With a collision-limit estimate on ωB97M-V//PBE0-D3(BJ), we obtain for the gas-phase reaction GaH2Ph → GaH2 + Ph (remark: not checked against measurements) a log10 of an upper bound on the high-pressure rate constant in s⁻¹ at 200 °C of -21.8, a log10 of an upper bound on the high-pressure rate constant in s⁻¹ at 300 °C of -14.8 and a log10 of an upper bound on the high-pressure rate constant in s⁻¹ at 400 °C of -9.9.
Calculations on the gas-phase reaction InCl2(OSiH3) → InCl2 + OSiH3 with a collision-limit estimate on PBE0-D3(BJ) (remark: not checked against measurements) yield a log10 of an upper bound on the high-pressure rate constant in s⁻¹ at 200 °C of -18.8, a log10 of an upper bound on the high-pressure rate constant in s⁻¹ at 300 °C of -12.2 and a log10 of an upper bound on the high-pressure rate constant in s⁻¹ at 400 °C of -7.6.
Calculations on the gas-phase reaction InH2(OEt) → InH(OEt) + H with a collision-limit estimate on PBE0-D3(BJ) (remark: not checked against measurements) yield a log10 of an upper bound on the high-pressure rate constant in s⁻¹ at 200 °C of -14.1, a log10 of an upper bound on the high-pressure rate constant in s⁻¹ at 300 °C of -8.7 and a log10 of an upper bound on the high-pressure rate constant in s⁻¹ at 400 °C of -5.0.
Calculations on the gas-phase reaction Cr(CO)5(SMe2) → Cr(CO)5 + Me2S with a collision-limit estimate on CCSD(T)//PBE0-D3(BJ) (remark: not checked against measurements; the program warned about an electronic state) yield a log10 of an upper bound on the high-pressure rate constant in s⁻¹ at 200 °C of 2.4, a log10 of an upper bound on the high-pressure rate constant in s⁻¹ at 300 °C of 5.2 and a log10 of an upper bound on the high-pressure rate constant in s⁻¹ at 400 °C of 7.2.
Calculations on the gas-phase reaction Sc(SMe)3 → Sc(SMe)2 + SMe with a collision-limit estimate on PBE0-D3(BJ) (remark: not checked against measurements) yield a log10 of an upper bound on the high-pressure rate constant in s⁻¹ at 200 °C of -21.5, a log10 of an upper bound on the high-pressure rate constant in s⁻¹ at 300 °C of -14.5 and a log10 of an upper bound on the high-pressure rate constant in s⁻¹ at 400 °C of -9.6.
With a collision-limit estimate on CCSD(T)//PBE0-D3(BJ), we obtain for the gas-phase reaction [SrBr2]2 → 2 SrBr2 (remark: not checked against measurements) a log10 of an upper bound on the high-pressure rate constant in s⁻¹ at 200 °C of -7.2, a log10 of an upper bound on the high-pressure rate constant in s⁻¹ at 300 °C of -2.6 and a log10 of an upper bound on the high-pressure rate constant in s⁻¹ at 400 °C of 0.7.
Calculations on the gas-phase reaction Hf(NEt2)(OMe)3 → Hf(OMe)3 + NEt2 with a collision-limit estimate on PBE0-D3(BJ) (remark: not checked against measurements) yield a log10 of an upper bound on the high-pressure rate constant in s⁻¹ at 200 °C of -18.0, a log10 of an upper bound on the high-pressure rate constant in s⁻¹ at 300 °C of -11.1 and a log10 of an upper bound on the high-pressure rate constant in s⁻¹ at 400 °C of -6.3.
With a collision-limit estimate on PBE0-D3(BJ), we obtain for the gas-phase reaction VO(NEtMe)3 → VO(NEtMe)2 + NEtMe (remark: not checked against measurements) a log10 of an upper bound on the high-pressure rate constant in s⁻¹ at 200 °C of -8.3, a log10 of an upper bound on the high-pressure rate constant in s⁻¹ at 300 °C of -3.2 and a log10 of an upper bound on the high-pressure rate constant in s⁻¹ at 400 °C of 0.4.
With a collision-limit estimate on r2SCAN-D4//PBE0-D3(BJ), we obtain for the gas-phase reaction TiCl3(NC4H8) → TiCl3 + NC4H8 (NC4H8: pyrrolidino) (remark: not checked against measurements) a log10 of an upper bound on the high-pressure rate constant in s⁻¹ at 200 °C of -14.7, a log10 of an upper bound on the high-pressure rate constant in s⁻¹ at 300 °C of -8.8 and a log10 of an upper bound on the high-pressure rate constant in s⁻¹ at 400 °C of -4.6.
Calculations on the gas-phase reaction ZnH(NEtMe) → ZnH + NEtMe with a collision-limit estimate on r2SCAN-D4//PBE0-D3(BJ) (remark: not checked against measurements) yield a log10 of an upper bound on the high-pressure rate constant in s⁻¹ at 200 °C of -12.2, a log10 of an upper bound on the high-pressure rate constant in s⁻¹ at 300 °C of -6.9 and a log10 of an upper bound on the high-pressure rate constant in s⁻¹ at 400 °C of -3.2.
Calculations on the gas-phase reaction GaHMe2 → GaMe2 + H with a collision-limit estimate on r2SCAN-D4//PBE0-D3(BJ) (remark: not checked against measurements) yield a log10 of an upper bound on the high-pressure rate constant in s⁻¹ at 200 °C of -19.4, a log10 of an upper bound on the high-pressure rate constant in s⁻¹ at 300 °C of -13.1 and a log10 of an upper bound on the high-pressure rate constant in s⁻¹ at 400 °C of -8.7.
Calculations on the gas-phase reaction NiI → Ni + I with a collision-limit estimate on r2SCAN-D4//PBE0-D3(BJ) (remark: not checked against measurements; spin-orbit coupling is treated only roughly; a ground state's spin is unsure) yield a log10 of an upper bound on the high-pressure rate constant in s⁻¹ at 200 °C of -14.7, a log10 of an upper bound on the high-pressure rate constant in s⁻¹ at 300 °C of -9.6 and a log10 of an upper bound on the high-pressure rate constant in s⁻¹ at 400 °C of -6.0.
Calculations on the gas-phase reaction Mn(EtCp)2 → Mn(EtCp) + EtCp with a collision-limit estimate on ωB97M-V//PBE0-D3(BJ) (remark: not checked against measurements; the functionals disagree widely; a ground state's spin is unsure) yield a log10 of an upper bound on the high-pressure rate constant in s⁻¹ at 200 °C of -11.4, a log10 of an upper bound on the high-pressure rate constant in s⁻¹ at 300 °C of -5.5 and a log10 of an upper bound on the high-pressure rate constant in s⁻¹ at 400 °C of -1.4.
With a collision-limit estimate on ωB97M-V//PBE0-D3(BJ), we obtain for the gas-phase reaction Pb(OH)3 → Pb(OH)2 + OH (remark: not checked against measurements) a log10 of an upper bound on the high-pressure rate constant in s⁻¹ at 200 °C of 6.9, a log10 of an upper bound on the high-pressure rate constant in s⁻¹ at 300 °C of 8.6 and a log10 of an upper bound on the high-pressure rate constant in s⁻¹ at 400 °C of 9.8.
Calculations on the gas-phase reaction AlMe3(NHMe2) → AlMe3 + HNMe2 with a collision-limit estimate on PBE0-D3(BJ) (remark: not checked against measurements) yield a log10 of an upper bound on the high-pressure rate constant in s⁻¹ at 200 °C of 6.1, a log10 of an upper bound on the high-pressure rate constant in s⁻¹ at 300 °C of 8.2 and a log10 of an upper bound on the high-pressure rate constant in s⁻¹ at 400 °C of 9.7.
With a collision-limit estimate on PBE0-D3(BJ), we obtain for the gas-phase reaction WCl3 → WCl2 + Cl (remark: not checked against measurements; a ground state's spin is unsure) a log10 of an upper bound on the high-pressure rate constant in s⁻¹ at 200 °C of -30.3, a log10 of an upper bound on the high-pressure rate constant in s⁻¹ at 300 °C of -22.1 and a log10 of an upper bound on the high-pressure rate constant in s⁻¹ at 400 °C of -16.3.
Calculations on the gas-phase reaction GaCl2(OH) → GaCl2 + OH with a collision-limit estimate on CCSD(T)//PBE0-D3(BJ) (remark: not checked against measurements) yield a log10 of an upper bound on the high-pressure rate constant in s⁻¹ at 200 °C of -28.8, a log10 of an upper bound on the high-pressure rate constant in s⁻¹ at 300 °C of -20.7 and a log10 of an upper bound on the high-pressure rate constant in s⁻¹ at 400 °C of -15.0.
With a collision-limit estimate on ωB97M-V//PBE0-D3(BJ), we obtain for the gas-phase reaction Fe(CO)4(PMe3) → Fe(CO)3(PMe3) + CO (remark: not checked against measurements; unsure, as CCSD(T) disagrees; a ground state's spin is unsure) a log10 of an upper bound on the high-pressure rate constant in s⁻¹ at 200 °C of 3.3, a log10 of an upper bound on the high-pressure rate constant in s⁻¹ at 300 °C of 6.2 and a log10 of an upper bound on the high-pressure rate constant in s⁻¹ at 400 °C of 8.3.
Calculations on the gas-phase reaction SiEtF3 → SiEtF2 + F with a collision-limit estimate on CCSD(T)//PBE0-D3(BJ) (remark: not checked against measurements) yield a log10 of an upper bound on the high-pressure rate constant in s⁻¹ at 200 °C of -58.2, a log10 of an upper bound on the high-pressure rate constant in s⁻¹ at 300 °C of -45.0 and a log10 of an upper bound on the high-pressure rate constant in s⁻¹ at 400 °C of -35.7.
Calculations on the gas-phase reaction GaMe2(NCO) → GaMe2 + NCO with a collision-limit estimate on CCSD(T)//PBE0-D3(BJ) (remark: not checked against measurements) yield a log10 of an upper bound on the high-pressure rate constant in s⁻¹ at 200 °C of -32.5, a log10 of an upper bound on the high-pressure rate constant in s⁻¹ at 300 °C of -23.6 and a log10 of an upper bound on the high-pressure rate constant in s⁻¹ at 400 °C of -17.4.
With a collision-limit estimate on PBE0-D3(BJ), we obtain for the gas-phase reaction MoCl4(OiPr) → MoCl4 + OiPr (remark: not checked against measurements) a log10 of an upper bound on the high-pressure rate constant in s⁻¹ at 200 °C of -6.1, a log10 of an upper bound on the high-pressure rate constant in s⁻¹ at 300 °C of -1.7 and a log10 of an upper bound on the high-pressure rate constant in s⁻¹ at 400 °C of 1.3.
With a collision-limit estimate on CCSD(T)//PBE0-D3(BJ), we obtain for the gas-phase reaction ReH(CO)5 → ReH(CO)4 + CO (remark: not checked against measurements) a log10 of an upper bound on the high-pressure rate constant in s⁻¹ at 200 °C of -2.4, a log10 of an upper bound on the high-pressure rate constant in s⁻¹ at 300 °C of 1.3 and a log10 of an upper bound on the high-pressure rate constant in s⁻¹ at 400 °C of 3.9.
Calculations on the gas-phase reaction MoF6 → MoF5 + F with a collision-limit estimate on ωB97M(2)//PBE0-D3(BJ) (remark: not checked against measurements) yield a log10 of an upper bound on the high-pressure rate constant in s⁻¹ at 200 °C of -21.4, a log10 of an upper bound on the high-pressure rate constant in s⁻¹ at 300 °C of -14.5 and a log10 of an upper bound on the high-pressure rate constant in s⁻¹ at 400 °C of -9.5.
With a collision-limit estimate on ωB97M-V//PBE0-D3(BJ), we obtain for the gas-phase reaction NbMe5 → NbMe4 + Me (remark: not checked against measurements) a log10 of an upper bound on the high-pressure rate constant in s⁻¹ at 200 °C of -1.8, a log10 of an upper bound on the high-pressure rate constant in s⁻¹ at 300 °C of 1.8 and a log10 of an upper bound on the high-pressure rate constant in s⁻¹ at 400 °C of 4.3.